{"formula": "HNCO adsorbed on bare Cu(111)", "case": "coverage 1.14 per nm², intact", "xc": "r²SCAN+rVV10", "shortest N-Cu bond length between adsorbate and surface [Å]": 2.02, "shortest C-Cu bond length between adsorbate and surface [Å]": 1.97, "largest change in d(C–N) from the free to the adsorbed molecule [Å]": 0.160, "largest change in d(C–O) from the free to the adsorbed molecule [Å]": 0.036, "largest change in d(N–H) from the free to the adsorbed molecule [Å]": 0.019}